Computed values

At the ωB97X-D3(BJ) level, the gas-phase protolysis TaHCp2Cl2 + HCl → TaCp2Cl3 + H2 shows a reaction entropy at 298 K and 1 bar of -35.6 J/(mol K) and a zero-point contribution to the reaction enthalpy of -9.7 kJ/mol.